Simulation summary

Compound; System; Theory; Remark; BE(C 1s) relative to E_vac of the surface prior to adsorption (single-line experimental calibration) [eV]
(001)-oriented monoclinic HfO2 after surface hydroxylation (7.6 × 10¹⁴ OH/cm² in bridging sites); "C atom (bonded to H and 2 C; one of 5 alike) of intact adsorbed aniline, areal coverage of 0.95 per square nanometer"; PBEsol ΔSCF on r2SCAN+rVV10 geometries; its lab check passed, but had no case like this; 289.88
(101) surface of α-cristobalite SiO2 with a single-silanol density of 4.9 nm⁻²; "C atom (in a molecule with no bond to the surface; bonded to O and 3 C) of intact adsorbed tBuOH, areal coverage of 0.61 per square nanometer"; HSE06 ΔSCF on r2SCAN+rVV10 geometries; its lab check passed, but had no case like this; 292.56